DFT results

Sn2CdZnSe4 (space group I-42m, tetragonal) by DFT-LDA → formation energy -0.3 eV per atom
HfAuAg (space group I4mm, tetragonal) by MACE-MPA-0 (machine-learned potential) → formation energy -0.3 eV per atom